We ran DFT-r2SCAN on TlIn3S5 (thallium indium sulfide) (space group C2/m) and found that its hole mass in the heaviest direction is 5.63 mₑ, its holes' distance to the next band at their edge is 0.33 eV, its holes' least distance to the next band, among the states near their edge is 0.04 eV and its distance from the holes' edge to the other spin's is 0.00 eV.
When HgCd4Te5 (mercury cadmium telluride) (space group R3m) is calculated with r2SCAN+rVV10, the volume is 34.6 Å³/atom.